When polar o-HfO2 co-doped on the cation sublattice with Sc (6.25%) and Mo (3.12%) (zero stress, single Hf29Sc2MoO64 SQS, homogeneous polarization switching via Pbcm, O ions crossing the cation planes) is calculated with r²SCAN (remark: the same calculation in r2SCAN+rVV10 missed its lab check; real films switch at far lower fields), the intrinsic coercive field from max. dE/dP along the path, forward switching is 18.4 MV/cm and the homogeneous-switching coercive field from the path's steepest slope, backward is 18.3 MV/cm.
We ran RPBE on diffusion of the interstitial N along the coincidence interface of Al-terminated θ-CuAl2(001) with TiN(001) (near-coincidence 1:4 cell, rotated through 0°, TiN layer under 0.3% and 0.3% in-plane strain) (remark: the same calculation in r2SCAN missed its lab check; an idealized interface) and found that its E_segr vs the same defect in bulk CuAl2 (<0 = bound) is 0.04 eV.
When a Ga atom (neighbours O at 1.82, 1.86, 1.88 and 1.92 Å; nearest metal Zn at 2.94 Å; 3.13 Å from the defect) at interstitial H (charge +1; as a hydroxyl; nearest metals Ga at 2.4 Å, Zn at 2.6 Å, Ga at 2.6 Å, Zn at 3.1 Å and Ga at 3.1 Å) in amorphous Ga-Zn oxide (Ga:Zn = 5:1) is calculated with LAK ΔSCF on r2SCAN geometries (remark: not checked against measurements; a learned potential made the glass; includes a lasting rearrangement of the glass; without the cell's charged background, about 0.2 eV higher per unit of positive charge), the Ga 2p binding energy relative to the average for gallium in the defect-free film is 0.25 eV.
When an O atom (bonded to 2 In and 2 Zn; to 1 In and 2 Zn without the defect; 2.81 Å from the defect) at an O vacancy (charge +2; the missing O was bonded to 1 In and 3 Zn; nearest metals Zn at 2.3 Å, In at 2.4 Å, Zn at 2.8 Å, Zn at 2.9 Å and Zn at 3.0 Å) in amorphous In-Zn oxide (In:Zn = 1:2) is calculated with HSE06 on r2SCAN geometries (remark: such values missed their lab check; a learned potential made the glass), the NQCC C_Q for ¹⁷O is -1.76 MHz.
When a single Mg adatom on bare TiC(100) (unreacted with the surface) is calculated with r2SCAN+rVV10 (remark: this method missed its lab check), the energy gain on adsorption of an isolated atom, E(slab) + E(free atom) − E(adatom/slab) is 1.17 eV.
We ran LAK with a full core hole on r2SCAN geometries on an O atom (neighbours Zn at 1.88 Å (which has 4 O), Zn at 1.93 Å (4 O), In at 2.07 Å (5 O); 3.32 Å from the defect) at an O vacancy (charge 0; the missing O was bonded to 3 In; nearest metals In at 1.8 Å, In at 1.9 Å, In at 2.3 Å, Zn at 3.1 Å and Zn at 3.2 Å) in amorphous In-Zn-O with In:Zn = 1:5 (spectrum broadened by 1 eV, photon energies calibrated using the experimental ZnO peak) (remark: such values missed their lab check; a learned potential made the glass) and found that its O K-edge absorption onset at a cross section of 0.25 Mb is 530.36 eV, its centre of gravity of the oxygen K-edge X-ray absorption spectrum over 528–548 eV is 538.65 eV, its O K-edge NEXAFS peak position (1st of 5) is 531.0 eV, its absorption peak position E_peak at the O K edge (peak 2 of 5) is 533.7 eV, its energy of the 3rd of 5 absorption maxima at the oxygen K edge is 536.5 eV and its O K-edge NEXAFS peak position (4th of 5) is 541.7 eV.
When interstitial H in amorphous Ga-Sn oxide (Ga:Sn = 1:1) (mean over sites) is calculated with DD-PBE0 (remark: a learned potential made the glass; not checked against measurements), the E_c − E(+1/-1) (q = -1: hydride only) is -0.63 eV.
We ran HISS on an O vacancy plus S close to the interface between amorphous Al2O3 and β-phase Ga2O3(-201) (at a depth of 1.1 Å in amorphous Al2O3 from interface 1) (remark: one site in one model; the passivant doesn't stay bonded at the defect; includes a wider rearrangement of the stack; its depth differs with its charge; the same calculation in HSE06 missed its lab check) and found that its (+6/+4) charge-state transition level above the valence-band edge of β-Ga2O3 is 2.60 eV.